{"formula": "purple plague (gold dialuminide)", "case": "Hf substituting for Au, 25% Hf", "xc": "r2SCAN", "cell length a [Å]": 6.165, "average bond length at the dopant site (8 nearest neighbors) [Å]": 2.775, "change in average atomic volume [%]": 7.864}
{"formula": "Ta6TeS3", "sg": "Amm2", "xc": "r2SCAN+D3(BJ)", "formation energy from the elements [eV atom⁻¹]": -0.65}
{"formula": "Ni3ZnC", "sg": "Pm-3m", "case": "Mg substituting for Zn, 1 in 8", "xc": "LDA", "density of states N(E) averaged over approximately E_F ± 0.4 eV [states/eV per atom]": 0.633}
{"formula": "Hf2NbMoC4", "sg": "R3m", "case": "(11-20) surface, 6.4 Å film", "xc": "HSE06", "remark": "doubtful: it includes the strain energy of another functional's geometry", "specific surface energy [J m⁻²]": 3.25}
{"formula": "CuAsSe", "sg": "Pnma", "case": "Si substituting for As, 1 in 8", "xc": "PBEsol", "density of states N(E) averaged over approximately E_F ± 0.4 eV [states/eV per atom]": 0.198}
{"formula": "Pt3Se4Te2", "case": "two-dimensional (2D) nanosheet", "xc": "HSE06", "calculated largest eigenvalue gap in the neighborhood of the Fermi level [eV]": 1.628, "calculated energy separation between the highest filled and lowest empty states [eV]": 1.628}
{"formula": "Au3Ag4Sn2", "sg": "C2/m", "case": "neutral Sn-on-Ag antisite (next to 4 Ag, 4 Au and 4 Sn), 36-atom cell", "xc": "PBEsol", "density of states N(E) averaged over approximately E_F ± 0.4 eV [states/eV per atom]": 0.306}
{"formula": "FeGa3 (iron trigallide)", "sg": "P42/mnm", "case": "Bi substituting for Fe, 1 in 8", "xc": "PBEsol", "remark": "doubtful", "substitution energy E_sub [eV]": 5.11}
{"formula": "MgAsTe2Br", "sg": "C2/m", "xc": "MACE-MPA-0 (machine-learned potential)", "volume [Å3/atom]": 33.1}
{"formula": "RbHgBr3", "sg": "C2/m", "xc": "HSE12s", "calculated minimum direct band gap [eV]": 3.543}
{"formula": "TiSnSSe3", "sg": "Pm", "case": "two-dimensional (2D) nanosheet, 2 layers", "xc": "rev-vdW-DF2", "remark": "doubtful", "electron work function [eV]": 5.93}
{"formula": "BaPt2Sb2", "sg": "C2/m", "case": "(110) slab, 4.8 Å film", "xc": "r2SCAN", "density of states N(E) averaged over approximately E_F ± 0.2 eV [states/eV per atom]": 0.497}
{"formula": "SiC (carborundum)", "sg": "R3m", "case": "two-dimensional (2D) nanosheet, 1 layer", "xc": "HSE06", "calculated minimum direct band gap [eV]": 3.394, "directionally averaged hole effective mass (harmonic mean) [m0]": 0.469, "observed": "bulk SiC (3C, F-43m): smallest direct gap = 6.0 eV (298 K)"}
{"formula": "Ga2Al2NP3", "sg": "Cm", "case": "(010) slab, 3.7 Å film", "xc": "HISS", "electron affinity χ [eV]": 3.13}
{"formula": "La2Si2O7 (lanthanum pyrosilicate)", "sg": "P1", "case": "Cl substituting for O (site 11 of 14), 1 in 28", "xc": "MS-PBEl", "calculated largest eigenvalue gap in the neighborhood of the Fermi level [eV]": 4.235, "calculated energy separation between the highest filled and lowest empty states [eV]": 0.311}
{"formula": "Sb3Se4", "sg": "R-3m", "xc": "r2SCAN+D3(BJ)", "cell length a [Å]": 4.199, "c lattice constant [Å]": 37.17}
{"formula": "Co5RuNi6Cu3", "sg": "P31m", "xc": "r2SCAN", "remark": "doubtful: it includes the strain energy of another functional's geometry", "formation energy from the elements [eV atom⁻¹]": 0.05}
{"formula": "SrAg2GeSi", "sg": "I4mm", "case": "(100) surface, 6.6 Å film", "xc": "rev-vdW-DF2", "density of states N(E) averaged over approximately E_F ± 0.2 eV [states/eV per atom]": 0.398}
{"formula": "SrSc2O4 (strontium scandate)", "sg": "Cmcm", "xc": "AM05", "calculated largest eigenvalue gap in the neighborhood of the Fermi level [eV]": 2.754, "calculated energy separation between the highest filled and lowest empty states [eV]": 2.754}
{"formula": "LaTiPO", "sg": "P4/nmm", "case": "Se substituting for P, 1 in 8", "xc": "mBEEF", "density of states N(E) averaged over approximately E_F ± 0.4 eV [states/eV per atom]": 0.450}
{"formula": "ReCr2O6", "sg": "P42/mnm", "xc": "r2SCAN+rVV10", "remark": "doubtful: it includes the strain energy of another functional's geometry", "formation energy from the elements [eV atom⁻¹]": -2.17}
{"formula": "HfTiNi2Si2", "sg": "Amm2", "xc": "HSE06", "density of states N(E) averaged over approximately E_F ± 0.4 eV [states/eV per atom]": 0.358}
{"formula": "FeRh2Pt", "sg": "I-4m2", "xc": "PBEsol+SOC", "total magnetic moment per atom [μ_B/atom]": 0.87}
{"formula": "Zr3Nb4N7", "sg": "Cm", "case": "neutral N-site vacancy (site 7 of 7), 42-atom cell, from the pure elements", "xc": "HSE06", "remark": "doubtful: it includes the strain energy of another functional's geometry", "E_form [eV]": 2.72}
{"formula": "RbCdSbBr5Cl", "sg": "P1", "xc": "r2SCAN", "density [g cm⁻³]": 3.763, "average nearest-neighbor distance [Å]": 2.793, "cell length a [Å]": 7.115, "cell length b [Å]": 7.131, "c lattice constant [Å]": 7.476, "mean separation ⟨d⟩ between chlorine and its 2 closest neighbors [Å]": 2.663}
{"formula": "CsLaPbF6", "sg": "P3", "case": "neutral H at an interstitial site, 27-atom cell", "xc": "LDA", "remark": "doubtful", "net magnetic moment of the simulation cell (spin only) [Bohr magnetons]": 0.000, "largest local magnetic moment (spin contribution) [Bohr magnetons]": 0.000}
{"formula": "Zr2WSi2", "sg": "P4/mbm", "xc": "MS-PBEl", "remark": "doubtful: it includes the strain energy of another functional's geometry", "formation energy from the elements [eV atom⁻¹]": -0.71}
{"formula": "Pd15CuIn4", "sg": "P4/mmm", "case": "neutral Pd-site vacancy (site 6 of 6), 40-atom cell, from the pure elements", "xc": "PBEsol", "E_form [eV]": 1.20}
{"formula": "USbAsO6", "sg": "Cm", "case": "two-dimensional (2D) nanosheet, 1 layer", "xc": "r2SCAN+D3(BJ)", "remark": "doubtful", "electron affinity χ [eV]": 4.17}
{"formula": "AsSe2", "sg": "C2/m", "case": "sheet, 2 layers", "xc": "rVV10", "remark": "doubtful", "ionization potential (IP) [eV]": 5.00}
{"formula": "ZrTiPd14", "sg": "P4/mmm", "case": "neutral Pd-site vacancy (site 3 of 5), 32-atom cell", "xc": "HISS", "density of states N(E) averaged over approximately E_F ± 0.4 eV [states/eV per atom]": 0.446}
{"formula": "Ti3Ge2", "sg": "P4/mbm", "case": "neutral Ge-on-Ti antisite (4-fold site), 30-atom cell, Ge-rich", "xc": "optB86b-vdW", "remark": "doubtful: it includes the strain energy of another functional's geometry", "E_form [eV]": 0.54}